First-principles data

compound & space group & method & energy of mixing from SnSi4C5 and SnGe4C5 in the I-4m2 structure [meV/atom] \\
\hline
Sn2Si3Ge5C10 & C2 & DFT-PBE & 9.843 \\